DFT results

| Formula | Space group | Functional | Result |
|---|---|---|---|
| trigonal Rb2PtH3At3 | P31m, No. 157 | r2SCAN+rVV10 | magnetic moment 0.00 Bohr magnetons per atom |
| anti-NiAs-type RhB | - | r2SCAN | width of the spectral range with hyperbolic behavior 0.00 eV; CIELAB chroma 2; CIELAB L* 71; a* 1; b* -2; lowest principal plasma energy 4.57 eV |